First-principles data

* an extra W atom in amorphous Ta4N5, relaxed from the largest voids, mean over sites: r2SCAN meta-GGA (remark: this method missed its lab check; a learned potential made the glass; the glass settled further at some sites; single hops understate the barrier to diffusion) lowest barrier for a single hop 1.89 eV, E_sol at the saddle point of the easiest hop, referenced to bulk W 3.32 eV